Simulation summary

Formula, Symmetry, Case, Theory, Remark, top zone-centre optical mode [cm⁻¹]
Na2CdGeSe4, "I-42m, No. 121", -, DFT (PBEsol), without LO-TO splitting, 272
MgZr6Al, "P4/mmm, No. 123", -, PET-OMat-S (machine-learned potential), without LO-TO splitting, 261
ordered Mg0.25Cd0.75S, "R3m, No. 160", biaxially strained by -1.5% in the (10-10) plane, PET-OMAD-S (machine-learned potential), without LO-TO splitting, 367
BeHgZn2S4, "R3m, No. 160", "uniaxially strained by +1.5% along [1-100], zero transverse strain", DFT (r2SCAN), without LO-TO splitting, 592